Simulation summary

HSE gives In2Al3N5 (R-3m) (+2% uniaxial strain along [11-20]) a calculated VBM–CBM gap of 3.36 eV. When unstrained InCuS2 (chalcopyrite, I-42d) is measured, the band gap is 1.5 eV (298 K). N12-SX gives chalcopyrite InCuS2 (+3% (001) biaxial strain) a calculated VBM–CBM gap of 1.24 eV. optB88-vdW gives SeTe2 (P1) (-0.5% biaxial strain in the (001) plane) a calculated VBM–CBM gap of 0.56 eV. AM05 gives trigonal CaMg2AsBi (No. 156) a calculated VBM–CBM gap of 0.51 eV. SCAN0 predicts that monoclinic HgCdMg2S3Se (No. 6) has a calculated VBM–CBM gap of 2.93 eV. r²SCAN predicts that CsAg2Cl2I (P21/m) has a calculated VBM–CBM gap of 2.69 eV. BEEF-vdW gives tetragonal MgGa2ZnBa (No. 119) (in the unit cell of BaZnGa2Al) a calculated VBM–CBM gap of 0.00 eV. AM05 predicts that Ga4BAs5 (R3m) (-1% uniaxial strain along [11-20]) (remark: doubtful: the gap is so narrow that the bands may be crossed or inverted) has a calculated VBM–CBM gap of 0.07 eV. DFT-LDA gives D022 Ni3Nb a calculated VBM–CBM gap of 0.00 eV. OFR2 predicts that tetragonal ZnPtMg2Sr (No. 107) has a calculated VBM–CBM gap of 0.00 eV. GGA-PBEsol predicts that Y2S2Se (Immm) has a calculated VBM–CBM gap of 1.72 eV. GGA-PBEsol predicts that rhombohedral Zn2HgMg2Te5 (No. 160) (under 2 GPa pressure) has a calculated VBM–CBM gap of 0.71 eV. HSE06+D3(BJ) gives trigonal MoZrTaS6 (No. 156) a calculated VBM–CBM gap of 0.00 eV. vdW-DF-cx gives CsYS2 (P63/mmc) a calculated VBM–CBM gap of 2.13 eV. r²SCAN gives trigonal Zn5MgS4Se2 (No. 156) (+2% (0001) biaxial strain) a calculated VBM–CBM gap of 2.14 eV. TASK predicts that triclinic CdMgGe2P3As (No. 1) (+1.5% axial strain in the [010] direction) has a calculated VBM–CBM gap of 1.97 eV. LAK predicts that tetragonal AgBS2 (No. 122) (-3% (001) biaxial strain) has a calculated VBM–CBM gap of 2.62 eV. evGW@r2SCAN gives SiSn (I212121) a calculated VBM–CBM gap of 0.59 eV. HSE predicts that tetragonal ZnCs2F5 (No. 123) (+2% (001) biaxial strain) has a calculated VBM–CBM gap of 0.00 eV. r²SCAN gives orthorhombic Al2Ga2As3Sb (No. 35) a calculated VBM–CBM gap of 0.85 eV. DD-RSH-CAM gives GaSF (R3m) a calculated VBM–CBM gap of 5.76 eV. HSE predicts that In2AlP3 (Cmc21) has a calculated VBM–CBM gap of 2.26 eV. PBEsol+SOC predicts that rhombohedral GaTi2N (No. 160) (in the unit cell of Ti2AlN) has a calculated VBM–CBM gap of 0.00 eV. GGA-PBEsol predicts that monoclinic InAlGaB2N5 (No. 8) has a calculated VBM–CBM gap of 1.87 eV.